Q: What does r2SCAN ΔSCF on r2SCAN+rVV10 geometries give for a surface Ti atom (bonded to 5 O, and to S of the adsorbate; 0.8 Å below the adsorbate-free surface's top heavy atom) beside intact adsorbed MeSH on bare anatase TiO2(101) (coverage 0.86 per nm²) (remark: its lab check passed, but had no case like this; its calibration, in a metal, may not carry over; less sure for a transition metal in a compound)?
A: The Ti 2p3/2 BE (vs. E_vac of the adsorbate-free surface, one-point calibration to experiment) is 463.28 eV.

Task: estimate the RPBE ΔSCF on r2SCAN+rVV10 geometries result for a surface Ti atom (bonded to 8 Si, and to Br and Ti of the adsorbate; level with the adsorbate-free surface's top heavy atom; one of 2 alike) beside intact adsorbed TiBr4 on bare (001) surface of C54-TiSi₂ (0.64 nm⁻² coverage) (remark: its lab check passed, but had no case like this; the thin slab distorts; the surface is metastable, as it has a lower form; partly dissociated, with a bond stretched by over 18%; its calibration, in a metal, may not carry over).
Answer: Ti 2p3/2 BE (vs. EF, one-point calibration to experiment) 453.94 eV

Task: estimate the PBEsol ΔSCF on r2SCAN+rVV10 geometries result for a surface Ti atom (bonded to 6 N, and to N of the adsorbate; 0.8 Å below the adsorbate-free surface's top heavy atom) beside adsorbed atomic N on TiN(111) with a complete NH monolayer at the would-be N positions (1.08 nm⁻² coverage) (remark: its lab check passed, but had no case like this; an idealized termination; its calibration, in a metal, may not carry over; a bond of the surface opens).
Answer: Ti 2p3/2 BE (vs. EF, one-point calibration to experiment) 454.87 eV